Simulation summary

DFT-HSE06 predicts that a (001)-oriented MnB surface in #63 (17.6 Å film) has a computed band gap of 0.0 eV. Experiment gives bulk MnB (Pnma) a band gap of 0 eV (a metal, no gap).
DFT-PBEsol predicts that Sc5SbAs3S in Imm2 has a volume of 20 Å³ per atom.
DFT-PBEsol predicts that Zr substituting for La in LaCoH6 in R-3m (1 in 4) has a lattice constant a of 4.378 Å, a lattice constant c of 10.86 Å, a mean distance from the doped site to its 12 nearest neighbours of 2.272 Å and a change in volume per atom of -6.431 %.
PET-OMAD-S (machine-learned potential) gives a (110)-oriented Zr₂TaRh surface in #123 (9.3 Å film) a surface energy of 1.7 J/m².
DFT-r2SCAN gives a Mo substitutional on Ti in Ti₂Co₃Ni in #166 (1 in 8) a spin polarisation near the Fermi level of -24.49 %, a net spin moment of the cell of 14.68 μB and a largest spin moment on one atom of 1.643 μB.
SCAN+rVV10 predicts that a neutral Ca vacancy (next to 2 Ca and 6 Mg) in Ca4Mg3 in R-3 (28-atom cell, Ca-rich) (remark: doubtful: it includes the strain energy of another functional's geometry) has a formation energy of 0.8 eV.
rMS-RPBEl gives a Nb substitutional on Sc (site 2 of 3) in Sc₅Ru₄Rh in #123 (1 in 20) (remark: doubtful: it includes the strain energy of another functional's geometry) a substitution energy of -0.7 eV.
r²SCAN+rVV10 predicts that a neutral S vacancy (site 1 of 3) in La₃VAlS₇ in #173 (24-atom cell) (remark: not the ground state) has a net spin moment of the cell of 6 μB and a largest spin moment on one atom of 2.437 μB.